We ran r²SCAN+rVV10 on In-doped layered hexagonal Al₀.₆₇Sc₀.₃₃N (8.33% of cation sites, layers held flat) (zero pressure, one Al₂₈Sc₁₆In₄N₄₈ SQS) and found that its volume per cation is 22.61 Å^3 and its c/a is 1.253.

We ran r²SCAN+rVV10 on magnesium-doped Hf₀.₅Zr₀.₅O₂, monoclinic P21/c polymorph, 6.25% cation-site substitution, 3.12% of O sites vacant as compensation (epitaxially strained to the (111) plane of the polar phase at +2% biaxial strain, in its own lowest-energy orientation, single Hf₁₅Zr₁₅Mg₂O₆₂ SQS) and found that its volume per cation is 33.56 Å^3 and its average biaxial film stress σ_f (compressive negative) is -2.0 GPa.

When polar orthorhombic (Pca21) HfO2 with Ba on 9.38% of the cation sites and compensating vacancies on 4.69% of the O sites (stress-free, one quasi-random Hf29Ba3O61 cell, uniform polarization reversal through the tetragonal structure) is calculated with r²SCAN+rVV10 (remark: a more distorted form of the stress-free polar phase is lower; the tetragonal structure is no minimum here, so the path may pass by others), the transition-state cell volume normalized per cation site is 34.52 Å^3 and the calculated band gap E_g (at the transition state) is 3.76 eV.

When layered hexagonal GaN co-doped with 8.33 cat% Zn and 8.33 cat% Hf, held flat (zero pressure, one Ga₄₀Zn₄Hf₄N₄₈ SQS) is calculated with r²SCAN+rVV10, the volume per cation is 22.78 Å^3 and the c/a is 1.409.

When polar orthorhombic (Pca21) ZrO₂ with Sc on 6.25% of the cation sites and compensating vacancies on 1.56% of the O sites (ε = +3% (biaxial), (001) film, Zr₃₀Sc₂O₆₃ SQS supercell, uniform P reversal, oxygen moving across the cation planes via a Pbcm structure) is calculated with r²SCAN+rVV10, the transition-state cell volume normalized per cation site is 34.15 Å^3 and the calculated band gap E_g (at the transition state) is 3.26 eV.

When antipolar orthorhombic (Pbca) ZrO2 with Y on 3.12% of the cation sites and F on 1.56% of the anion sites (stress-free, one quasi-random Zr31YO63F cell) is calculated with r²SCAN+rVV10, the volume per cation is 33.83 Å^3.

When Pca2_1 HfO₂:(Al,Sc) with 6.25% Al and 6.25% Sc on the cation sublattice and 3.12% charge-compensating V_O on the O sublattice (zero stress, single Hf₂₈Al₂Sc₂O₆₂ SQS, lowest-energy unconstrained switching path found, 32 f.u. reversed) is calculated with r²SCAN+rVV10, the transition-state cell volume normalized per cation site is 32.75 Å^3 and the calculated band gap E_g (at the transition state) is 4.66 eV.

When wurtzite ZnO with Hf on 2.08% of the cation sites and compensating vacancies on 2.08% of the cation sites (stress-free, one quasi-random Zn46HfO48 cell) is calculated with r²SCAN+rVV10, the volume per cation is 23.53 Å^3, the c/a is 1.599 and the mean internal coordinate u is 0.3872.

When O-deficient orthorhombic Pca2_1 Hf₀.₅Zr₀.₅O₂ with uncompensated vacancies on 1.56% of the O sites (zero external stress, one special quasi-random Hf₁₆Zr₁₆O₆₃ cell, domain-wall-free switching with interchange of the spacer and polar layers) is calculated with r²SCAN+rVV10, the transition-state cell volume normalized per cation site is 33.49 Å^3 and the calculated band gap E_g (at the transition state) is 1.66 eV.

We ran r²SCAN+rVV10 on antipolar orthorhombic (Pbca) HfO2 with Mo on 6.25% of the cation sites and compensating vacancies on 3.12% of the cation sites (stress-free, one quasi-random Hf29Mo2O64 cell) and found that its volume per cation is 32.62 Å^3.

We ran r²SCAN+rVV10 on wurtzite AlN with Mg on 25% of the cation sites and V on 12.5% of the cation sites (stress-free, one quasi-random Al30Mg12V6N48 cell) and found that its volume per cation is 21.98 Å^3, its c/a is 1.580 and its mean internal coordinate u is 0.3846.

When barium-doped HfO₂, monoclinic P21/c polymorph, 3.12% cation-site substitution, 1.56% of O sites vacant as compensation (epitaxially strained to the (111) plane of the polar phase at +3% biaxial strain, in its own lowest-energy orientation, single Hf₃₁BaO₆₃ SQS) is calculated with r²SCAN+rVV10, the volume per cation is 33.90 Å^3 and the average biaxial film stress σ_f (compressive negative) is 0.4 GPa.

We ran r²SCAN+rVV10 on layered hexagonal GaN (layers constrained to be planar) doped with 18.8% Zn on the cation sublattice and charge-compensated by 6.25% vacancies on the N sublattice (zero pressure, one Ga₃₉Zn₉N₄₅ SQS) and found that its volume per cation is 22.36 Å^3 and its c/a is 1.372.

We ran r²SCAN+rVV10 on polar orthorhombic (Pca21) ZrO₂ with Sb on 6.25% of the cation sites and compensating vacancies on 1.56% of the O sites (0 GPa, one Zr₃₀Sb₂O₆₃ quasirandom supercell, spatially uniform +P to −P switching, tetragonal pathway) and found that its transition-state cell volume normalized per cation site is 34.34 Å^3 and its calculated band gap E_g (at the transition state) is 2.80 eV.

When antipolar orthorhombic (Pbca) Hf0.5Zr0.5O2 with Y on 6.25% of the cation sites and compensating vacancies on 1.56% of the O sites (clamped to the polar phase's (111) plane at -1% biaxial strain, in its own lowest orientation, one quasi-random Hf15Zr15Y2O63 cell) is calculated with r²SCAN+rVV10, the volume per cation is 33.29 Å^3 and the average biaxial film stress σ_f (compressive negative) is -3.6 GPa.

We ran r²SCAN+rVV10 on wurtzite AlN with Mg on 8.33% of the cation sites and V on 4.17% of the cation sites (stress-free, one quasi-random Al42Mg4V2N48 cell) and found that its volume per cation is 21.15 Å^3, its c/a is 1.594 and its mean internal coordinate u is 0.3828.

We ran r²SCAN+rVV10 on the nonpolar orthorhombic Pbcn polymorph of HfO₂ at cation fractions of 6.25% Sc and 6.25% Nb (zero pressure, one Hf₂₈Sc₂Nb₂O₆₄ SQS) and found that its volume per cation is 36.23 Å^3.

We ran r²SCAN+rVV10 on polar orthorhombic (Pca21) HfO₂ with Ca on 3.12% of the cation sites and compensating vacancies on 1.56% of the O sites ((111)-oriented film at +2% biaxial strain, single Hf₃₁CaO₆₃ special quasirandom structure) and found that its volume per cation is 34.04 Å^3, its d_polar, anion average, referenced to fluorite sites is 0.256 angstrom and its average biaxial film stress σ_f (compressive negative) is 6.7 GPa.

We ran r²SCAN+rVV10 on Sc-substituted wurtzite AlN (41.7% cation-site substitution) (0 GPa, one Al₂₈Sc₂₀N₄₈ quasirandom supercell, spatially uniform +P to −P switching through P6_3/mmc) and found that its transition-state cell volume normalized per cation site is 22.64 Å^3, its axial ratio c/a of the saddle-point configuration is 1.292 and its calculated band gap E_g (at the transition state) is 1.90 eV.

When polar o-HfO₂ with 6.25% of the cations replaced by Si ((111)-oriented film at 0% biaxial strain, single Hf₃₀Si₂O₆₄ special quasirandom structure) is calculated with r²SCAN+rVV10, the volume per cation is 32.94 Å^3, the d_polar, anion average, referenced to fluorite sites is 0.221 angstrom and the average biaxial film stress σ_f (compressive negative) is -0.4 GPa.

When antipolar orthorhombic ZrO₂ (space group Pbca) in which niobium substitutes for 3.12% of the cations and nitrogen for 1.56% of the anions (zero pressure, one Zr₃₁NbO₆₃N SQS) is calculated with r²SCAN+rVV10, the volume per cation is 33.57 Å^3.

We ran r²SCAN+rVV10 on ZrO₂ in the polar orthorhombic Pca2_1 structure with Ce replacing 6.25% of the cations, the dopants filling adjacent (001) cation planes of the polar phase in turn (no applied stress or strain, modeled with a Zr₃₀Ce₂O₆₄ cell) and found that its volume per cation is 34.38 Å^3 and its d_polar, anion average, referenced to fluorite sites is 0.278 angstrom.

When polar orthorhombic (Pca21) HfO₂ with Sc on 18.8% of the cation sites and compensating vacancies on 4.69% of the O sites (zero stress, single Hf₂₆Sc₆O₆₁ SQS, lowest-energy unconstrained switching path found, 32 f.u. reversed) is calculated with r²SCAN+rVV10 (remark: the polar phase is strongly distorted; a more distorted form of the stress-free polar phase is lower), the transition-state cell volume normalized per cation site is 33.12 Å^3 and the calculated band gap E_g (at the transition state) is 4.34 eV.

We ran r²SCAN+rVV10 on polar orthorhombic (Pca21) ZrO₂ with Gd on 6.25% of the cation sites and compensating vacancies on 1.56% of the O sites ((111)-oriented film at +1% biaxial strain, single Zr₃₀Gd₂O₆₃ special quasirandom structure) and found that its volume per cation is 34.82 Å^3, its d_polar, anion average, referenced to fluorite sites is 0.250 angstrom and its average biaxial film stress σ_f (compressive negative) is 3.7 GPa.

We ran r²SCAN+rVV10 on rocksalt Al₀.₇₅Sc₀.₂₅N co-doped with 4.17% Zn on the cation sublattice and 4.17% O on the anion sublattice (zero pressure, one Al₃₄Sc₁₂Zn₂N₄₆O₂ SQS) and found that its volume per cation is 18.27 Å^3.

When polar orthorhombic (Pca21) Hf0.5Zr0.5O2 with Ni on 6.25% of the cation sites and compensating vacancies on 3.12% of the O sites (stress-free, one quasi-random Hf15Zr15Ni2O62 cell, uniform polarization reversal with oxygen crossing the cation planes, through Pbcm) is calculated with r²SCAN+rVV10, the transition-state cell volume normalized per cation site is 32.94 Å^3 and the calculated band gap E_g (at the transition state) is 2.10 eV.

We ran r²SCAN+rVV10 on layered hexagonal AlN co-doped with 25 cat% Ca and 25 cat% Ti, held flat (zero pressure, one Al₂₄Ca₁₂Ti₁₂N₄₈ SQS) and found that its volume per cation is 23.33 Å^3 and its c/a is 1.251.

We ran r²SCAN+rVV10 on polar orthorhombic (Pca21) HfO2 with Y on 6.25% of the cation sites, Si on 3.12% of the cation sites and compensating vacancies on 1.56% of the O sites (stress-free, one quasi-random Hf29Y2SiO63 cell, lowest unconstrained path found for polarization reversal in 32 formula units) (remark: the saddle is unconfirmed) and found that its transition-state cell volume normalized per cation site is 33.66 Å^3 and its calculated band gap E_g (at the transition state) is 4.85 eV.

When polar orthorhombic (Pca21) ZrO2 with Be on 3.12% of the cation sites and compensating vacancies on 1.56% of the O sites (stress-free, one quasi-random Zr31BeO63 cell, uniform polarization reversal through the tetragonal structure) is calculated with r²SCAN+rVV10, the transition-state cell volume normalized per cation site is 33.97 Å^3 and the calculated band gap E_g (at the transition state) is 4.40 eV.

We ran r²SCAN+rVV10 on rocksalt AlN co-doped with 2.08% Zn on the cation sublattice and 2.08% O on the anion sublattice (zero pressure, one Al₄₇ZnN₄₇O SQS) and found that its volume per cation is 16.48 Å^3.

We ran r²SCAN+rVV10 on ZrO₂ + 6.25 at.% Co (cation basis), orthorhombic Pbca, antipolar, with 3.12% of O sites empty to balance the dopant charge (zero pressure, one Zr₃₀Co₂O₆₂ SQS) and found that its volume per cation is 33.60 Å^3 and its overall spin moment of the cell obtained from a parallel-spin initial guess is 6 Bohr magnetons.

We ran r²SCAN+rVV10 on In-substituted wurtzite Al₀.₆₇Sc₀.₃₃N (2.08% cation-site substitution) (0 GPa, one Al₃₁Sc₁₆InN₄₈ quasirandom supercell, spatially uniform +P to −P switching through P6_3/mmc) and found that its transition-state cell volume normalized per cation site is 22.20 Å^3, its axial ratio c/a of the saddle-point configuration is 1.296 and its calculated band gap E_g (at the transition state) is 2.12 eV.